r²SCAN gives a 180° domain wall of (010) orientation in ZrO₂ in its polar orthorhombic Pca2_1 structure (with the tetragonal pattern reversed and the polar layers in register, which is locally Pbca, strained across the polar axis by +3% along a and 0% along b) (remark: not checked against measurements) a wall energy of 41.8 mJ/m², a barrier for the whole wall to move one step (with oxygen crossing the cation plane) of 200.0 mJ/m² and a change in polarization across the wall (with oxygen crossing the cation plane) of 146.0 μC/cm².